| crystal | symmetry | system | theory | average distance d_avg from Sr to the 6 nearest atoms [Å] |
|---|---|---|---|---|
| Ba2Sr2SSe3 | Pmmm | - | r2SCAN meta-GGA | 3.210 |
| BaSrO2 | Pbcm | 2 + 2 superlattice | r2SCAN meta-GGA | 2.606 |